Simulation summary

With r2SCAN+rVV10, we obtain for the band of the Si-O stretch of O bonded to Si and Zn (one mode per cell) at the reacting site after the step Zn-O-H* + HfCl4 → Zn-O-HfCl3* + HCl (earlier: ZnMe2 binds at O-H and loses Me as CH4, then H2O replaces the grafted group's Me with OH, releasing CH4) on α-cristobalite SiO2(101) with 4.9 single silanols per nm² (1.6 nm² cell) (remark: such values missed their lab check in r2SCAN+rVV10; the product may have lower forms) a harmonic frequency of 1075 cm⁻¹ and a harmonic wavenumber after deuteration (H → D) of 1075 cm⁻¹.